{"formula": "tetragonal Sn2V5Ti", "sg": "P-4m2", "xc": "DFT (r2SCAN)", "density of electronic states g(E) within roughly 0.2 eV on either side of the Fermi level [states/eV per atom]": 1.425}
{"formula": "PtAl6Si2", "sg": "P-62m", "xc": "rVV10", "density of electronic states g(E) within roughly 0.2 eV on either side of the Fermi level [states/eV per atom]": 0.269}
{"formula": "MnAl", "sg": "P4/mmm", "case": "at 15 GPa", "xc": "PBEsol+SOC", "remark": "doubtful: the cells may differ in a second way, such as a distortion that only some of them made, so their differences needn't come from the stated change", "density of electronic states g(E) within roughly 0.2 eV on either side of the Fermi level [states/eV per atom]": 1.035}
{"formula": "CaZnAg4", "sg": "F-43m", "case": "on the lattice of CaMgAg4", "xc": "WC", "density of electronic states g(E) within roughly 0.2 eV on either side of the Fermi level [states/eV per atom]": 0.495}